1. Ba2CaSnSe4 (P2/m), electrons: r²SCAN + spin-orbit coupling largest ratio of power factor to scattering time at 300 K 11 ×10¹⁰ W/(m K² s), largest ratio of power factor to scattering time at 600 K 33 ×10¹⁰ W/(m K² s), largest ratio of power factor to scattering time at 900 K 60 ×10¹⁰ W/(m K² s)